{"compound": "tetragonal MgLi2GeS4", "space_group": "I-42m, #121", "method": "r2SCAN", "C33 [GPa]": 54.25, "C44 [GPa]": 24.84, "isotropic Poisson ratio (VRH)": 0.305, "polycrystalline longitudinal sound velocity [km s⁻¹]": 5.464, "aggregate shear-wave velocity V_S [km s⁻¹]": 2.894, "Debye temperature from elastic constants [K]": 350.6}
{"compound": "tetragonal CsZnBi intermetallic", "space_group": "P4/nmm, #129", "method": "PBEsol", "C33 [GPa]": 19.58, "C44 [GPa]": 5.86, "isotropic Poisson ratio (VRH)": 0.249, "polycrystalline longitudinal sound velocity [km s⁻¹]": 2.086, "aggregate shear-wave velocity V_S [km s⁻¹]": 1.207, "Debye temperature from elastic constants [K]": 122.4}
{"compound": "rhombohedral Ba2SbBr", "space_group": "R-3m, #166", "method": "r2SCAN", "C33 [GPa]": 25.46, "C44 [GPa]": 15.51, "isotropic Poisson ratio (VRH)": 0.254, "polycrystalline longitudinal sound velocity [km s⁻¹]": 2.930, "aggregate shear-wave velocity V_S [km s⁻¹]": 1.683, "Debye temperature from elastic constants [K]": 159.2}
{"compound": "trigonal Ba2CN2H2", "space_group": "P-3m1, #164", "method": "HSE06", "C33 [GPa]": 69.18, "C44 [GPa]": 5.28, "isotropic Poisson ratio (VRH)": 0.367, "polycrystalline longitudinal sound velocity [km s⁻¹]": 3.870, "aggregate shear-wave velocity V_S [km s⁻¹]": 1.774, "Debye temperature from elastic constants [K]": 217.4}
{"compound": "tetragonal Mg4LaAl3 intermetallic", "space_group": "P4/mmm, #123", "system": "lattice parameters set to Mg4LaGa3 values", "method": "HSE06", "C33 [GPa]": 105.2, "C44 [GPa]": 35.30, "isotropic Poisson ratio (VRH)": 0.268, "polycrystalline longitudinal sound velocity [km s⁻¹]": 6.050, "aggregate shear-wave velocity V_S [km s⁻¹]": 3.404, "Debye temperature from elastic constants [K]": 397.9}
{"compound": "tetragonal TiGeO4", "space_group": "I-4, #82", "system": "lattice parameters set to SiGeO4 values", "method": "HSE06", "C33 [GPa]": 36.44, "C44 [GPa]": 3.26, "isotropic Poisson ratio (VRH)": 0.374, "polycrystalline longitudinal sound velocity [km s⁻¹]": 3.270, "aggregate shear-wave velocity V_S [km s⁻¹]": 1.468, "Debye temperature from elastic constants [K]": 196.4}
{"compound": "tetragonal niobium sulfide (Nb3S2)", "space_group": "I4/mmm, #139", "method": "rVV10", "C33 [GPa]": 55.22, "C44 [GPa]": 23.56, "isotropic Poisson ratio (VRH)": 0.223}
{"compound": "tetragonal molybdenum tungsten boride (MoWB)", "space_group": "P4/mbm, #127", "method": "r2SCAN", "C33 [GPa]": 511.6, "C44 [GPa]": 162.3, "isotropic Poisson ratio (VRH)": 0.283, "polycrystalline longitudinal sound velocity [km s⁻¹]": 6.419, "aggregate shear-wave velocity V_S [km s⁻¹]": 3.533, "Debye temperature from elastic constants [K]": 509.1}
{"compound": "TiZrS2Se2", "space_group": "P-3m1", "method": "rVV10", "C33 [GPa]": 46.26, "C44 [GPa]": 11.88, "isotropic Poisson ratio (VRH)": 0.244}
{"compound": "trigonal Sc2CI2", "space_group": "P-3m1, #164", "method": "r²SCAN+D3(BJ)", "C33 [GPa]": 49.35, "C44 [GPa]": 10.77, "isotropic Poisson ratio (VRH)": 0.247}
{"compound": "tetragonal lead tantalum oxide (PbTa7O9)", "space_group": "P4/mmm, #123", "method": "HSE06", "C33 [GPa]": 388.6, "C44 [GPa]": 90.25, "isotropic Poisson ratio (VRH)": 0.268, "polycrystalline longitudinal sound velocity [km s⁻¹]": 5.766, "aggregate shear-wave velocity V_S [km s⁻¹]": 3.247, "Debye temperature from elastic constants [K]": 461.7}
{"compound": "trigonal Ba6NiAu intermetallic", "space_group": "P-31c, #163", "method": "HSE06", "C33 [GPa]": 27.93, "C44 [GPa]": 7.38, "isotropic Poisson ratio (VRH)": 0.244, "polycrystalline longitudinal sound velocity [km s⁻¹]": 2.313, "aggregate shear-wave velocity V_S [km s⁻¹]": 1.347, "Debye temperature from elastic constants [K]": 119.1}
{"compound": "tetragonal Os4Pd5 intermetallic", "space_group": "I4/mmm, #139", "method": "PBEsol", "C33 [GPa]": 442.9, "C44 [GPa]": 161.4, "isotropic Poisson ratio (VRH)": 0.297, "polycrystalline longitudinal sound velocity [km s⁻¹]": 5.198, "aggregate shear-wave velocity V_S [km s⁻¹]": 2.792, "Debye temperature from elastic constants [K]": 382.5}
{"compound": "trigonal SrCu2GeSb2", "space_group": "P-3m1, #164", "system": "lattice parameters set to SrCu2SnSb2 values", "method": "r2SCAN", "C33 [GPa]": 45.84, "C44 [GPa]": 15.26, "isotropic Poisson ratio (VRH)": 0.327, "polycrystalline longitudinal sound velocity [km s⁻¹]": 3.351, "aggregate shear-wave velocity V_S [km s⁻¹]": 1.698, "Debye temperature from elastic constants [K]": 194.2}
{"compound": "rhombohedral Pd3Cu2 intermetallic", "space_group": "R-3m, #166", "method": "r2SCAN", "C33 [GPa]": 282.6, "C44 [GPa]": 49.20, "isotropic Poisson ratio (VRH)": 0.354, "polycrystalline longitudinal sound velocity [km s⁻¹]": 4.814, "aggregate shear-wave velocity V_S [km s⁻¹]": 2.289, "Debye temperature from elastic constants [K]": 320.4}
{"compound": "Nb6FeSb2", "space_group": "P-62m", "method": "PBEsol", "C33 [GPa]": 252.5, "C44 [GPa]": 69.37, "isotropic Poisson ratio (VRH)": 0.331, "polycrystalline longitudinal sound velocity [km s⁻¹]": 5.547, "aggregate shear-wave velocity V_S [km s⁻¹]": 2.789, "Debye temperature from elastic constants [K]": 357.1}